Computed values

Sn5As4S [I4/mmm, No. 139] | r2SCAN | energy of formation -0.11 eV/atom
Th6PSe3S2 [C2/m] | r2SCAN+rVV10 | energy of formation -1.88 eV/atom
Sr4Pd5As5 [Cmcm] | r2SCAN | energy of formation -1.01 eV/atom
CsAg2Sc3Se6 [C2/m, No. 12] | r2SCAN+rVV10 | energy of formation -1.49 eV/atom
Ba3SrMg2 [P4mm] | r2SCAN | energy of formation -0.04 eV/atom
Hf2Ni2Sb [P4/mbm, No. 127] | r2SCAN | energy of formation -0.57 eV/atom
Al2VO5 [Cmcm, No. 63] | r2SCAN+U | energy of formation -3.01 eV/atom
Cu13Al3 [Amm2, No. 38] | r2SCAN | energy of formation -0.12 eV/atom
Ga4Bi [Imma] | r2SCAN | energy of formation 0.15 eV/atom
BaSbAs [Amm2, No. 38] | r2SCAN+rVV10 | energy of formation -0.95 eV/atom
La4GeS3 [I4/mmm] | r2SCAN+rVV10 | energy of formation -2.14 eV/atom
BaZnAl3 [I4mm, No. 107] | r2SCAN | energy of formation -0.29 eV/atom
YZr3 [P63/mmc, No. 194] | r2SCAN | energy of formation 0.08 eV/atom
Rb2Y2SnO6 [C2/m, No. 12] | r2SCAN | energy of formation -2.66 eV/atom
PbHCl3 [P-1] | r2SCAN+rVV10 | energy of formation -1.06 eV/atom
BaNi4Ga2 [P42/mnm, No. 136] | r2SCAN | energy of formation -0.13 eV/atom
CmBr3·6H2O [P2/c, No. 13] | r2SCAN+rVV10 | energy of formation -1.29 eV/atom
LuBiSe3 [R3m, No. 160] | r2SCAN+rVV10 | energy of formation -1.23 eV/atom
UFe2P2 [I4/mmm, No. 139] | r2SCAN | energy of formation -0.75 eV/atom
Ba4As2O [Cmce, No. 64] | r2SCAN+rVV10 | energy of formation -1.81 eV/atom
YFe2In [Pmma, No. 51] | r2SCAN | energy of formation -0.23 eV/atom
La2Ru3Sn5 [Ibam, No. 72] | r2SCAN | energy of formation -0.52 eV/atom
CaLaCuGe3 [Fmmm] | r2SCAN | energy of formation -0.71 eV/atom
Cs3NpSe4 [Cmmm, No. 65] | r2SCAN+rVV10 | energy of formation -1.39 eV/atom
Ba3Pt2Sb4 [C2/m, No. 12] | r2SCAN+rVV10 | energy of formation -0.99 eV/atom
RbScSnTe3 [P21/m] | r2SCAN+rVV10 | energy of formation -1.07 eV/atom
Ag2Cu2F5 [Cm, No. 8] | r2SCAN | energy of formation -1.38 eV/atom
Sr3Pd3Zn2 [Cmcm, No. 63] | r2SCAN | energy of formation -0.57 eV/atom
K3SnSe3 [P21/c] | r2SCAN+rVV10 | energy of formation -1.18 eV/atom
YUO4 [R-3m] | r2SCAN+U | energy of formation -3.79 eV/atom
La6CuAu [I4/mmm, No. 139] | r2SCAN | energy of formation -0.23 eV/atom
KTiSn2Cl8 [P2/m, No. 10] | r2SCAN+U+rVV10 | energy of formation -1.52 eV/atom